Calculated properties

DFT (PBEsol) gives SrRuNiO6 (11-20) [P312] (slab thickness = 7.5 Å) an E_vac − E_VBM of 6.09 eV.
mBEEF gives a neutral S-on-Hf antisite in a sheet of Hf2TiS6 (36-atom cell) (remark: doubtful) an E_vac − E_VBM of 6.86 eV.
HSE06 hybrid DFT predicts that a (11-20) film of LiCrSe2 (about 7 Å thick ({110} on the underlying cubic axes), with Cu for the outermost Li) has an E_vac − E_VBM of 5.64 eV.
HSE06 hybrid DFT predicts that CsNaPtAs2 (100) [Cmcm] (slab thickness = 6.8 Å) has an E_vac − E_VBM of 2.04 eV.